Calculated properties

Task: estimate the rev-vdW-DF2 result for SnGeSSe in P2₁/m, no. 11 ((001) biaxial strain, ε = -0.5%).
Answer: maximum distance from Ge to its first-shell neighbors 2.638 angstrom

Q: What does r2SCAN give for Mg₂GeSnO₆ in Cc, no. 9 ((100) biaxial strain, ε = +1.5%)?
A: The maximum distance from Ge to its first-shell neighbors is 1.807 angstrom and the out-of-plane strain normal to (100) is -0.957 %.

Task: estimate the PBE result for SnSi₃Ge₄ in Amm2, no. 38.
Answer: maximum distance from Ge to its first-shell neighbors 2.613 angstrom

Task: estimate the rev-vdW-DF2 result for Sn₂Ge₂SSe₃ in Pm, no. 6 (-1.2% uniaxial deformation along [100]).
Answer: maximum distance from Ge to its first-shell neighbors 2.655 angstrom and average strain perpendicular to the loading direction 0.345 %

Task: estimate the PBE result for Ge₃Si₃N₈ in Pm, no. 6 ((100) biaxial strain, ε = -1.5%).
Answer: maximum distance from Ge to its first-shell neighbors 1.860 angstrom and out-of-plane strain normal to (100) 1.146 %

Task: estimate the r2SCAN result for germanium dioxide in Pccn, no. 56.
Answer: maximum distance from Ge to its first-shell neighbors 1.752 angstrom

Task: estimate the r2SCAN result for Sn₃PbGe₄Si₄ in Cm, no. 8 (+1% uniaxial deformation along [010]).
Answer: maximum distance from Ge to its first-shell neighbors 2.663 angstrom and average strain perpendicular to the loading direction -0.206 %

Q: What does PBE give for ZrGeSiO₆ in P2, no. 3 (pressurized to 10 GPa)?
A: The maximum distance from Ge to its first-shell neighbors is 1.722 angstrom and the relative change in volume ΔV/V0 is -10.47 %.

Task: estimate the PBE result for Ge₂Bi₂Te₅ in Cm, no. 8 ((001) biaxial strain, ε = +1.6%).
Answer: maximum distance from Ge to its first-shell neighbors 3.417 angstrom and out-of-plane strain normal to (001) -0.638 %

Task: estimate the PBE result for SnGeO4 in Cmmm (+1% uniaxial strain along [100]).
Answer: maximum distance from Ge to its first-shell neighbors 1.958 angstrom and average strain perpendicular to the loading direction -0.157 %

Task: estimate the PBE result for the platinum nickel germanide PtNiGe in Pm, no. 6 ((010) biaxial strain, ε = +0.8%).
Answer: maximum distance from Ge to its first-shell neighbors 2.902 angstrom and out-of-plane strain normal to (010) -1.470 %

Task: estimate the PBE result for CoPt3GeSi3 in Pm (+2% biaxial strain in the (010) plane).
Answer: maximum distance from Ge to its first-shell neighbors 2.777 angstrom and out-of-plane strain normal to (010) -2.294 %

Task: estimate the PBEsol result for Sn₂SiGeO₈ in P1, no. 1 ((010) biaxial strain, ε = +0.8%).
Answer: maximum distance from Ge to its first-shell neighbors 1.751 angstrom and out-of-plane strain normal to (010) -0.560 %

Q: What does PBEsol give for Ge2Sb2Te5 in Cm (+2% biaxial strain in the (001) plane)?
A: The maximum distance from Ge to its first-shell neighbors is 3.188 angstrom and the out-of-plane strain normal to (001) is -0.866 %.

Q: What does PBEsol give for Si₂GeN₄ in P2₁/m, no. 11 (+1% uniaxial deformation along [010])?
A: The maximum distance from Ge to its first-shell neighbors is 1.853 angstrom and the average strain perpendicular to the loading direction is -0.198 %.

Task: estimate the PBEsol result for Ge₄Si in Imma, no. 74 ((010) biaxial strain, ε = -3%).
Answer: maximum distance from Ge to its first-shell neighbors 2.432 angstrom and out-of-plane strain normal to (010) 1.760 %

Task: estimate the r²SCAN+D3(BJ) result for GeS2 in Ibam (-2.4% biaxial strain in the (001) plane).
Answer: maximum distance from Ge to its first-shell neighbors 2.226 angstrom and out-of-plane strain normal to (001) 0.079 %

Q: What does PBEsol give for the palladium nickel germanide PdNi₃Ge₄ in Pm, no. 6 (-1% uniaxial deformation along [100])?
A: The maximum distance from Ge to its first-shell neighbors is 2.810 angstrom and the average strain perpendicular to the loading direction is 0.373 %.

Q: What does r2SCAN give for Si₂GeP₄ in P2₁/m, no. 11 (+3% uniaxial deformation along [001])?
A: The maximum distance from Ge to its first-shell neighbors is 2.361 angstrom and the average strain perpendicular to the loading direction is -1.035 %.

Task: estimate the PBEsol result for GeSi₅ in Imm2, no. 44 (pressurized to 2 GPa).
Answer: maximum distance from Ge to its first-shell neighbors 2.383 angstrom and relative change in volume ΔV/V0 -2.105 %

Q: What does r2SCAN give for SnGeSi₂O₈ in P1, no. 1 ((001) biaxial strain, ε = +3%)?
A: The maximum distance from Ge to its first-shell neighbors is 1.755 angstrom and the out-of-plane strain normal to (001) is -1.440 %.

Q: What does PBEsol give for Ni8GeSi7 in Pm (-2% biaxial strain in the (100) plane)?
A: The maximum distance from Ge to its first-shell neighbors is 2.652 angstrom and the out-of-plane strain normal to (100) is 2.045 %.

Task: estimate the PBEsol result for SiGe in Cc, no. 9 ((010) biaxial strain, ε = -3%).
Answer: maximum distance from Ge to its first-shell neighbors 2.439 angstrom and out-of-plane strain normal to (010) 1.868 %

Q: What does PBE give for PdNiGeSi in Pm, no. 6 ((001) biaxial strain, ε = +4.5%)?
A: The maximum distance from Ge to its first-shell neighbors is 2.996 angstrom and the out-of-plane strain normal to (001) is -4.463 %.